Calculations on SrHfPt2 (space group P4/mmm) with HISS (remark: without LO-TO splitting) yield a highest optical phonon frequency at Γ of 155 1/cm.